DFT results

gaseous SiOCl⁺, singlet, cation of: chlorooxosilicon by ωB97X-D3(BJ) -> distance between the silicon and oxygen atoms 1.487 Å, distance between the silicon and chlorine atoms 1.916 Å, chlorine–silicon–oxygen angle 180 degrees
the Sc vacancy on Al-terminated L12 Al3Sc(210), ideal cut, lowest-energy termination by GGA-PBEsol (remark: the same calculation in r2SCAN missed its lab check on pure metals' adatoms; its lowest form is Al vacancy plus Sc vacancy plus Al adatom; a lower form of the defect may exist; this ideal face wouldn't be stable in equilibrium) -> activation energy for migration along [001] 2.61 eV, diffusion activation energy Q = E_f + E_m along [001], stoichiometric crystal at 300 °C 3.25 eV, migration barrier along [001] relative to the lowest metastable state on the path 1.88 eV
a-InGaZnO4 model prepared by cooling at 270 K/ps, O atom (bonded to 2 In and 1 Zn; 3.22 Å from the defect) at interstitial H (charge -1; as H on metal; nearest metals In at 1.8 Å, Zn at 2.0 Å, Zn at 2.5 Å, Ga at 3.2 Å and Zn at 3.2 Å) by LAK on r2SCAN geometries (remark: such values missed their lab check; a learned potential made the glass; usually not the lowest form at this charge; includes a lasting rearrangement of the glass) -> oxygen-17 quadrupolar coupling C_Q 4.08 MHz
wurtzite CdSe [P63mc], Si interstitial by r2SCAN+rVV10 with HSE06 band edges (remark: a lower state may be missing; a further charge may be stable) -> q_min (lowest stable charge state) 0.00 e